Computed values

Q: What does PBEsol+U give for ZnSr₂TeO₆ (space group Fm3̄m, no. 225)?
A: The ν (Hill average) is 0.272, the speed of sound (longitudinal, polycrystalline) is 6.162 km s⁻¹, the S-wave velocity of the polycrystalline material is 3.447 km s⁻¹ and the Debye temperature from elastic wave velocities is 496.8 K.